DFT results

Within PBEsol with a finer k-mesh on r2SCAN+rVV10 geometries, a zero-bias MIM junction of FE ZrO2(001) (Pca2_1) with W(110) on both sides (8 cation monolayers, bcc W strained onto the film, atomically abrupt single-domain film, P referred to the centrosymmetric cubic fluorite structure, at the upper interface 1/2 O removed and 1/2 F added per outermost cation, P pointing to the upper interface) (remark: the same calculation in HSE06 missed its lab check) is found to have a Schottky barrier for electrons Φ_Bn (P away from the contact) of 1.30 eV, an electron SBH at the interface on the head side of the polarization vector of 1.27 eV, a hole barrier Φ_h at the interface with negative bound polarization charge of 2.55 eV and a φ_Bp at the interface where P points from the film into the electrode of 2.57 eV.
(001)-oriented polar orthorhombic Hf0.5Zr0.5O2 (space group Pca2_1) between short-circuited titanium-terminated TiN(111) electrodes (t = 8 cation planes, cation-ordered alloy, rock-salt TiN strained to lattice-match the film, sharp single-domain model, P measured from the cubic fluorite phase, Mo substituted for the electrode metal in its first plane at the top interface, P directed toward the top interface) was studied in PBEsol with a finer k-mesh on r2SCAN+rVV10 geometries (remark: the same calculation in HSE06 missed its lab check), where its Schottky barrier for electrons Φ_Bn (P away from the contact) equals 0.82 eV, its electron SBH at the interface on the head side of the polarization vector equals 1.71 eV, its hole barrier Φ_h at the interface with negative bound polarization charge equals 3.24 eV and its φ_Bp at the interface where P points from the film into the electrode equals 2.35 eV.
a shorted capacitor of tetragonal (P42/nmc) HfO2 (100) between N-ended TiN(111) electrodes (8 cation planes thick, clamped to the polar phase's lattice, pseudocubic indices, fourfold axis in the plane along the polar phase's long axis, rock-salt TiN strained to fit the film, abrupt single-domain model) was studied in TASK on r2SCAN+rVV10 geometries (remark: the same calculation in HSE06 missed its lab check; an electrode reconstructed), where its electron barrier height averaged over both interfaces equals 2.29 eV and its (Φ_p,top + Φ_p,bottom)/2 equals 3.65 eV.
(001)-oriented polar orthorhombic ZrO2 (space group Pca2_1) between short-circuited titanium-terminated TiN(111) electrodes (8 cation planes thick, rock-salt TiN strained to fit the film, abrupt single-domain model, polarization counted from cubic fluorite, with 1/2 O removed and 1/2 N added for each outermost cation at its top interface, polarized away from the top interface) was studied in TASK on r2SCAN+rVV10 geometries (remark: the same calculation in HSE06 missed its lab check; a band edge is near the Fermi level in r2SCAN+rVV10, so carriers may spill into the film; electrons in the film probably pin an interface's barrier), where its Schottky barrier for electrons Φ_Bn (P away from the contact) equals 1.16 eV, its electron SBH at the interface on the head side of the polarization vector equals 0.19 eV, its hole barrier Φ_h at the interface with negative bound polarization charge equals 3.97 eV and its φ_Bp at the interface where P points from the film into the electrode equals 4.94 eV.
Within HSE06 band edges on the r2SCAN+rVV10 line-up, a shorted capacitor of tetragonal (P4mm) PbZr0.5Ti0.5O3 (001) between TiC(001) electrodes (16 cation planes thick, ending in (Zr,Ti)O2 below and PbO above, ordered alloy, rock-salt TiC strained to fit the film, abrupt single-domain model, polarized away from the top interface) (remark: this method missed its lab check; the electrode is strained by up to 7.7%; carriers spilled into the film in r2SCAN+rVV10, so barriers and fields reflect a pinned band edge, not the interface) is found to have a Schottky barrier for electrons Φ_Bn (P away from the contact) of 1.77 eV, an electron SBH at the interface on the head side of the polarization vector of 0.22 eV, a hole barrier Φ_h at the interface with negative bound polarization charge of 1.79 eV and a φ_Bp at the interface where P points from the film into the electrode of 3.34 eV.
a shorted capacitor of tetragonal (P42/nmc) Hf0.5Zr0.5O2 (100) between RuAl(110) electrodes (8 cation planes thick, ordered alloy, clamped to the polar phase's lattice, pseudocubic indices, fourfold axis in the plane along the polar phase's long axis, CsCl-type RuAl strained to fit the film, abrupt single-domain model) was studied in PBEsol on r2SCAN+rVV10 geometries (remark: the same calculation in HSE06 missed its lab check), where its electron barrier height averaged over both interfaces equals 1.06 eV and its (Φ_p,top + Φ_p,bottom)/2 equals 3.20 eV.
a short-circuited Pt(111)/wurtzite Al0.67Sc0.33N(0001)/Pt(111) capacitor (8 cation planes, ordered alloy with zigzag chains of the minority cation, fcc Pt strained to the film, abrupt single-domain model, all outermost cations at the top interface replaced by Sc, polarization pointing away from the top interface) was studied in spin-polarized r2SCAN+rVV10 on geometries relaxed without spin (remark: the same calculation in HSE06 missed its lab check), where its Schottky barrier for electrons Φ_Bn (P away from the contact) equals 2.29 eV, its electron SBH at the interface on the head side of the polarization vector equals 2.11 eV, its hole barrier Φ_h at the interface with negative bound polarization charge equals 0.87 eV and its φ_Bp at the interface where P points from the film into the electrode equals 1.05 eV.
the TiN/Al0.67Sc0.33N/TiN stack in short circuit ((0001)-oriented wurtzite film, Ti-terminated (111) electrodes) (N = 8 cation planes, zigzag-chain ordered alloy, rock-salt TiN electrodes strained to the film, abrupt, single domain, W monolayer in place of the first-plane electrode metal at the top interface, polarization pointing toward the bottom interface) was studied in PBEsol on r2SCAN+rVV10 geometries (remark: the same calculation in HSE06 missed its lab check; the electrode is strained by up to 5.6%; an electrode reconstructed), where its Schottky barrier for electrons Φ_Bn (P away from the contact) equals 0.55 eV, its electron SBH at the interface on the head side of the polarization vector equals 1.43 eV, its hole barrier Φ_h at the interface with negative bound polarization charge equals 2.36 eV and its φ_Bp at the interface where P points from the film into the electrode equals 1.47 eV.
a metal-ferroelectric-metal stack of (001)-oriented P4mm PbZr0.5Ti0.5O3 and Pd(001) electrodes at zero bias (film thickness 17 cation planes ending in (Zr,Ti)O2, alloy treated as ordered, fcc Pd matched to the film, single-domain model with abrupt interfaces) was studied in LDA on r2SCAN+rVV10 geometries (remark: the same calculation in HSE06 missed its lab check; sensitive to spin), where its Schottky barrier for electrons Φ_Bn (P away from the contact) equals 1.41 eV, its electron SBH at the interface on the head side of the polarization vector equals 0.33 eV, its hole barrier Φ_h at the interface with negative bound polarization charge equals 0.94 eV and its φ_Bp at the interface where P points from the film into the electrode equals 2.03 eV.
a shorted capacitor of polar (Pca21) Hf0.5Zr0.5O2 (001) between N-ended VN(111) electrodes (8 cation planes thick, ordered alloy, rock-salt VN strained to fit the film, abrupt single-domain model, polarization counted from cubic fluorite) was studied in spin-polarized r2SCAN+rVV10 on geometries relaxed without spin (remark: the same calculation in HSE06 missed its lab check; an electrode reconstructed; sensitive to spin), where its electron SBH at the interface on the head side of the polarization vector equals 3.36 eV and its φ_Bp at the interface where P points from the film into the electrode equals 1.31 eV.
Within PBEsol with a finer k-mesh on r2SCAN+rVV10 geometries, a zero-bias MIM junction of FE HfO2(001) (Pca2_1) with W(110) on both sides (8 cation planes thick, bcc W strained to fit the film, abrupt single-domain model, polarization counted from cubic fluorite, with 1 O added for each outermost cation at its top interface, polarized toward the top interface) (remark: the same calculation in HSE06 missed its lab check) is found to have a Schottky barrier for electrons Φ_Bn (P away from the contact) of 1.52 eV, an electron SBH at the interface on the head side of the polarization vector of 1.53 eV, a hole barrier Φ_h at the interface with negative bound polarization charge of 2.84 eV and a φ_Bp at the interface where P points from the film into the electrode of 2.84 eV.
Within PBEsol with a finer k-mesh on r2SCAN+rVV10 geometries, a shorted capacitor of wurtzite Zn0.67Mg0.33O (0001) between Ta-ended TaC(111) electrodes (8 cation planes thick, ordered alloy with zigzag chains of the rarer cation, rock-salt TaC strained to fit the film, single domain) (remark: the same calculation in HSE06 missed its lab check; an interface reacted; a band edge is near the Fermi level in r2SCAN+rVV10, so carriers may spill into the film) is found to have a Schottky barrier for electrons Φ_Bn (P away from the contact) of -0.24 eV, an electron SBH at the interface on the head side of the polarization vector of -0.49 eV, a hole barrier Φ_h at the interface with negative bound polarization charge of 1.87 eV and a φ_Bp at the interface where P points from the film into the electrode of 2.12 eV.